1. AgBiF6Pb [No. 163]: r2SCAN shifted to the HSE06 gap threshold energy for direct absorption of 1 per micrometer 5.18 eV, theoretical excess of the optical onset over the energy gap 0.60 eV, threshold energy for direct absorption of 10 per micrometer 5.75 eV, linear absorption coefficient (direct transitions, 589 nm) 0.00 per μm, theoretical maximum power conversion efficiency of a 0.5 μm thick solar cell from direct absorption 0.0 %
2. C2H7N7 [No. 62]: r2SCAN+rVV10 shifted to the HSE06 gap threshold energy for direct absorption of 1 per micrometer 6.34 eV, theoretical excess of the optical onset over the energy gap 0.00 eV, threshold energy for direct absorption of 10 per micrometer 6.44 eV, linear absorption coefficient (direct transitions, 589 nm) 0.00 per μm, theoretical maximum power conversion efficiency of a 0.5 μm thick solar cell from direct absorption 0.0 %
3. CsIF6 [R-3]: r2SCAN shifted to the HSE06 gap threshold energy for direct absorption of 1 per micrometer 5.29 eV, theoretical excess of the optical onset over the energy gap 0.00 eV, threshold energy for direct absorption of 10 per micrometer 5.32 eV, linear absorption coefficient (direct transitions, 589 nm) 0.00 per μm, theoretical maximum power conversion efficiency of a 0.5 μm thick solar cell from direct absorption 0.0 %
4. LiBeBO3 [P-1]: r2SCAN shifted to the HSE06 gap threshold energy for direct absorption of 1 per micrometer 8.68 eV, theoretical excess of the optical onset over the energy gap 0.53 eV, threshold energy for direct absorption of 10 per micrometer 8.89 eV, linear absorption coefficient (direct transitions, 589 nm) 0.00 per μm, theoretical maximum power conversion efficiency of a 0.5 μm thick solar cell from direct absorption 0.0 %
5. AsBaF6Na [No. 149]: r2SCAN shifted to the HSE06 gap threshold energy for direct absorption of 1 per micrometer 5.94 eV, theoretical excess of the optical onset over the energy gap 0.03 eV, threshold energy for direct absorption of 10 per micrometer 6.16 eV, linear absorption coefficient (direct transitions, 589 nm) 0.00 per μm, theoretical maximum power conversion efficiency of a 0.5 μm thick solar cell from direct absorption 0.0 %
6. HfS5Y2 [No. 63]: r2SCAN+rVV10 shifted to the HSE06 gap threshold energy for direct absorption of 1 per micrometer 3.10 eV, theoretical excess of the optical onset over the energy gap 0.38 eV, threshold energy for direct absorption of 10 per micrometer 3.36 eV, linear absorption coefficient (direct transitions, 589 nm) 0.00 per μm, theoretical maximum power conversion efficiency of a 0.5 μm thick solar cell from direct absorption 3.2 %
7. FrI3K2 [No. 164]: r2SCAN shifted to the HSE06 gap with spin–orbit coupling threshold energy for direct absorption of 1 per micrometer 4.41 eV, theoretical excess of the optical onset over the energy gap 0.04 eV, threshold energy for direct absorption of 10 per micrometer 5.30 eV, linear absorption coefficient (direct transitions, 589 nm) 0.00 per μm, theoretical maximum power conversion efficiency of a 0.5 μm thick solar cell from direct absorption 0.0 %
8. K2LaS4Y [No. 10]: r2SCAN+rVV10 shifted to the HSE06 gap threshold energy for direct absorption of 1 per micrometer 3.65 eV, theoretical excess of the optical onset over the energy gap 0.33 eV, threshold energy for direct absorption of 10 per micrometer 3.90 eV, linear absorption coefficient (direct transitions, 589 nm) 0.00 per μm, theoretical maximum power conversion efficiency of a 0.5 μm thick solar cell from direct absorption 0.7 %
9. Sr2Mg3H10 [C2/m]: r2SCAN shifted to the HSE06 gap threshold energy for direct absorption of 1 per micrometer 4.37 eV, theoretical excess of the optical onset over the energy gap 0.50 eV, threshold energy for direct absorption of 10 per micrometer 4.92 eV, linear absorption coefficient (direct transitions, 589 nm) 0.00 per μm, theoretical maximum power conversion efficiency of a 0.5 μm thick solar cell from direct absorption 0.0 %
10. Cl6InK2Tl [No. 146]: r2SCAN+rVV10 shifted to the HSE06 gap threshold energy for direct absorption of 1 per micrometer 4.30 eV, theoretical excess of the optical onset over the energy gap 0.36 eV, threshold energy for direct absorption of 10 per micrometer 4.31 eV, linear absorption coefficient (direct transitions, 589 nm) 0.00 per μm, theoretical maximum power conversion efficiency of a 0.5 μm thick solar cell from direct absorption 0.0 %
11. Ba6Ga4La2O15 [No. 9]: r2SCAN shifted to the HSE06 gap threshold energy for direct absorption of 1 per micrometer 5.32 eV, theoretical excess of the optical onset over the energy gap 0.14 eV, threshold energy for direct absorption of 10 per micrometer 6.05 eV, linear absorption coefficient (direct transitions, 589 nm) 0.00 per μm, theoretical maximum power conversion efficiency of a 0.5 μm thick solar cell from direct absorption 0.0 %
12. O6SnTa2 [No. 12]: r2SCAN shifted to the HSE06 gap threshold energy for direct absorption of 1 per micrometer 3.77 eV, theoretical excess of the optical onset over the energy gap 0.52 eV, threshold energy for direct absorption of 10 per micrometer 3.86 eV, linear absorption coefficient (direct transitions, 589 nm) 0.00 per μm, theoretical maximum power conversion efficiency of a 0.5 μm thick solar cell from direct absorption 0.3 %
13. Ba2CuF2O2 [No. 139]: r2SCAN shifted to the HSE06 gap threshold energy for direct absorption of 1 per micrometer 3.53 eV, theoretical excess of the optical onset over the energy gap 0.89 eV, threshold energy for direct absorption of 10 per micrometer 3.53 eV, linear absorption coefficient (direct transitions, 589 nm) 0.00 per μm, theoretical maximum power conversion efficiency of a 0.5 μm thick solar cell from direct absorption 0.8 %
14. BiTaO4 [Cm]: r2SCAN shifted to the HSE06 gap with spin–orbit coupling threshold energy for direct absorption of 1 per micrometer 4.44 eV, theoretical excess of the optical onset over the energy gap 0.52 eV, threshold energy for direct absorption of 10 per micrometer 4.58 eV, linear absorption coefficient (direct transitions, 589 nm) 0.00 per μm, theoretical maximum power conversion efficiency of a 0.5 μm thick solar cell from direct absorption 0.0 %
15. CsCeSnS4 [P21/m]: r2SCAN+rVV10 shifted to the HSE06 gap threshold energy for direct absorption of 1 per micrometer 3.38 eV, theoretical excess of the optical onset over the energy gap 0.27 eV, threshold energy for direct absorption of 10 per micrometer 5.33 eV, linear absorption coefficient (direct transitions, 589 nm) 0.00 per μm, theoretical maximum power conversion efficiency of a 0.5 μm thick solar cell from direct absorption 0.7 %
16. O5Pa2 [No. 15]: r2SCAN shifted to the HSE06 gap with spin–orbit coupling threshold energy for direct absorption of 1 per micrometer 4.96 eV, theoretical excess of the optical onset over the energy gap 0.85 eV, threshold energy for direct absorption of 10 per micrometer 5.48 eV, linear absorption coefficient (direct transitions, 589 nm) 0.00 per μm, theoretical maximum power conversion efficiency of a 0.5 μm thick solar cell from direct absorption 0.0 %
17. K2CdBrCl3 [Immm]: r2SCAN+rVV10 shifted to the HSE06 gap threshold energy for direct absorption of 1 per micrometer 4.85 eV, theoretical excess of the optical onset over the energy gap 0.64 eV, threshold energy for direct absorption of 10 per micrometer 5.31 eV, linear absorption coefficient (direct transitions, 589 nm) 0.00 per μm, theoretical maximum power conversion efficiency of a 0.5 μm thick solar cell from direct absorption 0.0 %
18. Ca8CoO28Si8Zn3 [No. 81]: r2SCAN+U shifted to the HSE06 gap threshold energy for direct absorption of 1 per micrometer 5.14 eV, theoretical excess of the optical onset over the energy gap 0.69 eV, threshold energy for direct absorption of 10 per micrometer 6.81 eV, linear absorption coefficient (direct transitions, 589 nm) 0.00 per μm, theoretical maximum power conversion efficiency of a 0.5 μm thick solar cell from direct absorption 0.0 %
19. O5Te2 [No. 4]: r2SCAN shifted to the HSE06 gap threshold energy for direct absorption of 1 per micrometer 3.36 eV, theoretical excess of the optical onset over the energy gap 0.19 eV, threshold energy for direct absorption of 10 per micrometer 3.90 eV, linear absorption coefficient (direct transitions, 589 nm) 0.00 per μm, theoretical maximum power conversion efficiency of a 0.5 μm thick solar cell from direct absorption 1.8 %
20. Cd2Cs3F7 [No. 139]: r2SCAN shifted to the HSE06 gap threshold energy for direct absorption of 1 per micrometer 6.92 eV, theoretical excess of the optical onset over the energy gap 1.13 eV, threshold energy for direct absorption of 10 per micrometer 7.52 eV, linear absorption coefficient (direct transitions, 589 nm) 0.00 per μm, theoretical maximum power conversion efficiency of a 0.5 μm thick solar cell from direct absorption 0.0 %
21. Fr3Ca2I2Br5 [I4/mmm]: r2SCAN+rVV10 shifted to the HSE06 gap threshold energy for direct absorption of 1 per micrometer 5.17 eV, theoretical excess of the optical onset over the energy gap 0.08 eV, threshold energy for direct absorption of 10 per micrometer 5.70 eV, linear absorption coefficient (direct transitions, 589 nm) 0.00 per μm, theoretical maximum power conversion efficiency of a 0.5 μm thick solar cell from direct absorption 0.0 %
22. perovskite CuF3Rb [No. 140]: r2SCAN shifted to the HSE06 gap threshold energy for direct absorption of 1 per micrometer 4.66 eV, theoretical excess of the optical onset over the energy gap 0.03 eV, threshold energy for direct absorption of 10 per micrometer 4.66 eV, linear absorption coefficient (direct transitions, 589 nm) 0.00 per μm, theoretical maximum power conversion efficiency of a 0.5 μm thick solar cell from direct absorption 0.0 %
23. CClN2Pm [No. 11]: r2SCAN shifted to the HSE06 gap (remark: 4f levels left out) threshold energy for direct absorption of 1 per micrometer 4.91 eV, theoretical excess of the optical onset over the energy gap 0.37 eV, threshold energy for direct absorption of 10 per micrometer 4.98 eV, linear absorption coefficient (direct transitions, 589 nm) 0.00 per μm, theoretical maximum power conversion efficiency of a 0.5 μm thick solar cell from direct absorption 0.0 %
24. Ba3O9U2Zn [No. 164]: r2SCAN+U shifted to the HSE06 gap threshold energy for direct absorption of 1 per micrometer 4.81 eV, theoretical excess of the optical onset over the energy gap 1.00 eV, threshold energy for direct absorption of 10 per micrometer 5.34 eV, linear absorption coefficient (direct transitions, 589 nm) 0.00 per μm, theoretical maximum power conversion efficiency of a 0.5 μm thick solar cell from direct absorption 0.1 %
25. Ba5Ho8Zn4O21 [I4/m]: r2SCAN shifted to the HSE06 gap (remark: 4f levels left out) threshold energy for direct absorption of 1 per micrometer 5.45 eV, theoretical excess of the optical onset over the energy gap 0.56 eV, threshold energy for direct absorption of 10 per micrometer 6.02 eV, linear absorption coefficient (direct transitions, 589 nm) 0.00 per μm, theoretical maximum power conversion efficiency of a 0.5 μm thick solar cell from direct absorption 0.0 %
26. CeKO12P4 [No. 14]: r2SCAN+U shifted to the HSE06 gap threshold energy for direct absorption of 1 per micrometer 6.89 eV, theoretical excess of the optical onset over the energy gap 2.09 eV, threshold energy for direct absorption of 10 per micrometer 9.94 eV, linear absorption coefficient (direct transitions, 589 nm) 0.00 per μm, theoretical maximum power conversion efficiency of a 0.5 μm thick solar cell from direct absorption 0.0 %
27. Rb4PoO4 [P-1]: r2SCAN shifted to the HSE06 gap threshold energy for direct absorption of 1 per micrometer 3.33 eV, theoretical excess of the optical onset over the energy gap 0.03 eV, threshold energy for direct absorption of 10 per micrometer 3.44 eV, linear absorption coefficient (direct transitions, 589 nm) 0.00 per μm, theoretical maximum power conversion efficiency of a 0.5 μm thick solar cell from direct absorption 2.1 %
28. Br2H2Si [No. 43]: r2SCAN+rVV10 shifted to the HSE06 gap threshold energy for direct absorption of 1 per micrometer 6.21 eV, theoretical excess of the optical onset over the energy gap 0.37 eV, threshold energy for direct absorption of 10 per micrometer 6.41 eV, linear absorption coefficient (direct transitions, 589 nm) 0.00 per μm, theoretical maximum power conversion efficiency of a 0.5 μm thick solar cell from direct absorption 0.0 %
29. CaO8P2Sn [No. 15]: r2SCAN shifted to the HSE06 gap threshold energy for direct absorption of 1 per micrometer 6.30 eV, theoretical excess of the optical onset over the energy gap 0.67 eV, threshold energy for direct absorption of 10 per micrometer 6.99 eV, linear absorption coefficient (direct transitions, 589 nm) 0.00 per μm, theoretical maximum power conversion efficiency of a 0.5 μm thick solar cell from direct absorption 0.0 %
30. Cl6HgInK [No. 163]: r2SCAN+rVV10 shifted to the HSE06 gap threshold energy for direct absorption of 1 per micrometer 4.60 eV, theoretical excess of the optical onset over the energy gap 0.41 eV, threshold energy for direct absorption of 10 per micrometer 5.16 eV, linear absorption coefficient (direct transitions, 589 nm) 0.00 per μm, theoretical maximum power conversion efficiency of a 0.5 μm thick solar cell from direct absorption 0.0 %
31. Cl2I2K2Sr [No. 139]: r2SCAN shifted to the HSE06 gap with spin–orbit coupling threshold energy for direct absorption of 1 per micrometer 4.57 eV, theoretical excess of the optical onset over the energy gap 0.11 eV, threshold energy for direct absorption of 10 per micrometer 5.61 eV, linear absorption coefficient (direct transitions, 589 nm) 0.00 per μm, theoretical maximum power conversion efficiency of a 0.5 μm thick solar cell from direct absorption 0.0 %
32. HO4RbS [No. 14]: r2SCAN shifted to the HSE06 gap threshold energy for direct absorption of 1 per micrometer 8.66 eV, theoretical excess of the optical onset over the energy gap 1.27 eV, threshold energy for direct absorption of 10 per micrometer 9.55 eV, linear absorption coefficient (direct transitions, 589 nm) 0.00 per μm, theoretical maximum power conversion efficiency of a 0.5 μm thick solar cell from direct absorption 0.0 %